Computed values

Task: estimate the r²SCAN+rVV10 result for Zn adatom on free-standing graphene with a H-passivated six-atom pore (one ring missing), one H on each of the 6 rim atoms (at the highest point of the minimum-energy path through the sheet).
Answer: absolute out-of-plane displacement from the sheet mid-plane 0.00 angstrom, Bader effective charge of Zn, positive for electron loss 0.19 e, atomic moment of zinc by Hirshfeld analysis 0.00 μ_B, total magnetic moment 0 μ_B, r_min(Zn–H) 2.03 angstrom and distortion energy of the sheet 0.61 eV

Q: What does r²SCAN+rVV10 give for one Li atom on free-standing pristine monolayer 1T-SnS2 (where it lands) (remark: this method missed its lab check)?
A: The absolute out-of-plane displacement from the sheet mid-plane is 2.80 angstrom.

Task: estimate the r²SCAN+rVV10 result for one Ru atom on free-standing pristine monolayer 1H-MoS2 (where it lands) (remark: this method missed its lab check).
Answer: absolute out-of-plane displacement from the sheet mid-plane 2.70 angstrom

Task: estimate the r²SCAN+rVV10 result for one Li atom on a free-standing 1H-MoS2 monolayer with an S tetravacancy, two adjacent sites vacant in both the top and bottom faces (at the highest point of the minimum-energy path through the sheet).
Answer: absolute out-of-plane displacement from the sheet mid-plane 0.00 angstrom, Bader effective charge of Li, positive for electron loss 0.84 e, atomic moment of lithium by Hirshfeld analysis 0.04 μ_B, total magnetic moment 1 μ_B, r_min(Li–Mo) 2.26 angstrom and distortion energy of the sheet 1.33 eV

Task: estimate the r²SCAN+rVV10 result for one Mo atom on defect-free freestanding single-layer InSe (at the preferred binding site).
Answer: absolute out-of-plane displacement from the sheet mid-plane 0.00 angstrom, Bader effective charge of Mo, positive for electron loss 0.12 e, atomic moment of molybdenum by Hirshfeld analysis 1.54 μ_B, total magnetic moment 2 μ_B and r_min(Mo–In) 2.76 angstrom

Task: estimate the r²SCAN+rVV10 result for an Mg adatom on suspended graphene containing a divacancy (DV) (at the site where it adsorbs) (remark: this method missed its lab check).
Answer: absolute out-of-plane displacement from the sheet mid-plane 1.55 angstrom

Q: What does r²SCAN+rVV10 give for one Bi atom on a free-standing 1H-WS2 sheet with an isolated W vacancy (at the preferred binding site)?
A: The absolute out-of-plane displacement from the sheet mid-plane is 0.00 angstrom, the Bader effective charge of Bi, positive for electron loss is 1.28 e, the atomic moment of bismuth by Hirshfeld analysis is 0.03 μ_B, the total magnetic moment is 1 μ_B, the r_min(Bi–S) is 2.63 angstrom and the r_min(Bi–W) is 3.21 angstrom.

Task: estimate the r²SCAN+rVV10 result for one Ir atom on unsupported 1H-MoS2 monolayer at 2% biaxial tensile strain with a closest pair of S vacancies split between the two faces (at the site where it adsorbs) (remark: this method missed its lab check).
Answer: absolute out-of-plane displacement from the sheet mid-plane 1.62 angstrom

Task: estimate the r²SCAN+rVV10 result for one Zr atom on a free-standing 1H-MoS2 monolayer with an S tetravacancy, two adjacent sites vacant in both the top and bottom faces (at the site where it adsorbs) (remark: this method missed its lab check).
Answer: absolute out-of-plane displacement from the sheet mid-plane 1.91 angstrom

Q: What does r²SCAN+rVV10 give for single Ti atom on freestanding 1H-WSe2 monolayer with an Se divacancy formed by removing the top and bottom Se atoms of one column (at the site where it adsorbs) (remark: this method missed its lab check)?
A: The absolute out-of-plane displacement from the sheet mid-plane is 1.89 angstrom.

Task: estimate the r²SCAN+rVV10 result for single Rh atom on suspended monolayer h-BN with a six-atom nanopore (one ring missing), 6 rim atoms each saturated by one H (at the site where it adsorbs) (remark: this method missed its lab check).
Answer: absolute out-of-plane displacement from the sheet mid-plane 1.68 angstrom

Task: estimate the r²SCAN+rVV10 result for single Ta atom on freestanding pristine monolayer 1H-WS2 (at the site where it adsorbs) (remark: this method missed its lab check).
Answer: absolute out-of-plane displacement from the sheet mid-plane 3.05 angstrom

Q: What does r²SCAN+rVV10 give for one Fe atom on free-standing monolayer 1T-ZrS2 with two S vacancies, one in each face and as close as they can be (at the transition state for passing through)?
A: The absolute out-of-plane displacement from the sheet mid-plane is 0.00 angstrom, the Bader effective charge of Fe, positive for electron loss is 0.08 e, the r_min(Fe–S) is 2.21 angstrom, the r_min(Fe–Zr) is 2.58 angstrom and the distortion energy of the sheet is 0.93 eV.

Q: What does r²SCAN+rVV10 give for one Nb atom on free-standing graphene with a trivacancy (where it lands) (remark: this method missed its lab check)?
A: The absolute out-of-plane displacement from the sheet mid-plane is 0.12 angstrom.

Task: estimate the r²SCAN+rVV10 result for single Mg atom on freestanding 1H-MoSe2 monolayer with an Se divacancy formed by removing the top and bottom Se atoms of one column (at the site where it adsorbs) (remark: this method missed its lab check).
Answer: absolute out-of-plane displacement from the sheet mid-plane 2.16 angstrom

Q: What does r²SCAN+rVV10 give for one Cu adatom on freestanding perfect h-BN monolayer with the in-plane lattice expanded by 4% biaxially (at the site where it adsorbs) (remark: this method missed its lab check)?
A: The absolute out-of-plane displacement from the sheet mid-plane is 2.07 angstrom.